First-principles data

According to r2SCAN meta-GGA, α-Sr<sub>2</sub>CrO<sub>4</sub> has a heat of formation of -2.80 eV per atom.